crystal	symmetry	functional	volume per atom [Å3/atom]
Ti2Ni3Si4	Cmce	r2SCAN	12.4
Mg4MnPt15	P4/mmm	r2SCAN	15.1
Sc2MgAl	P4/mmm	r2SCAN	21.3
Ba2EuCmO6	Fm-3m	r2SCAN	16.8
BaAu11Al	C2/m	r2SCAN	19.5
RuSi	C2/m	r2SCAN	12.7
Na4PrPu3S8	R-3m	r2SCAN	24.1
VMnP	P-62m	r2SCAN	12.1